TaMoN in P4/nmm, +1% uniaxial strain along [001]; DFT (PBEsol); reflectance (589 nm): 46.67 %; refractive index at 589 nm: 3.465; extinction coefficient κ (λ = 589 nm): 2.460; refractive index at 193 nm: 1.433; extinction coefficient κ (λ = 193 nm): 2.318
MoMnIr₂ in P4/mmm, No. 123; MACE-MPA-0 (machine-learned potential); E_f: -0.25 eV/atom
coesite (SiO2) in C2/c, +2% biaxial strain in the (100) plane, other dimensions held; HSE06 hybrid DFT; calculated band-gap energy: 7.39 eV [expt.: unstrained SiO2 (phase not stated): band gap 9.0 eV (300 K)]
MgNi₂O₅ in Cmcm, No. 63, nonmagnetic calculation; vdW-DF; density of states N(E) averaged over approximately EF ± 0.4 eV: 0.771 states/eV per atom
Co₃AgAl₄ in P4/mmm, No. 123, under 1.5 GPa; r2SCAN meta-GGA; density of states N(E) averaged over approximately EF ± 0.2 eV: 0.449 states/eV per atom
Ca₂LaAuTe₄ in P2/m, No. 10; PET-OMat-S (machine-learned potential); average volume per atom: 32.5 Å³ per atom
TbPtC₂ in Amm2, No. 38, uniaxially strained by +1% along [100]; HSE06 hybrid DFT; density of states N(E) averaged over approximately EF ± 0.2 eV: 0.196 states/eV per atom; spin polarisation in the vicinity of the Fermi level: 17.53 %; maximum local spin moment: 6.032 Bohr magnetons
Cu₂GaFeO₄ in P-6m2, No. 187, +2.25% [1-100]/[0001] shear strain; HSE06 hybrid DFT; net magnetization: 0.62 μB/atom
NpOSe in P4/nmm, No. 129, uniaxially strained by +2.4% along [100]; PBEsol+SOC; net magnetization: 0.89 μB/atom
Ag₂ZnSnSeTe₃ in Cm, No. 8; HSE06 hybrid DFT; calculated minimum direct energy gap: 0.350 eV
Mn₅CoNi in R3m, No. 160, (0001) biaxial strain, ε = +2%; DFT (PBEsol); average volume per atom: 10.6 Å³ per atom
Ru₃Ni₇ in C2/m, No. 12; r2SCAN meta-GGA; average volume per atom: 11.7 Å³ per atom